Within G0W0@ωB97X-D3(BJ)//ωB97X-D3(BJ), gaseous ClO2F (name: fluorodioxochlorine) (remark: not checked against measurements) is found to have a binding energy of occupied level 9, counted from the highest, with levels of like energy grouped of 20.5 eV, a binding energy of occupied level 10, counted from the highest, with levels of like energy grouped of 24.5 eV, a binding energy of occupied level 11, counted from the highest, with levels of like energy grouped of 34.1 eV, a binding energy of occupied level 12, counted from the highest, with levels of like energy grouped of 36.7 eV and a binding energy of occupied level 13, counted from the highest, with levels of like energy grouped of 39.5 eV.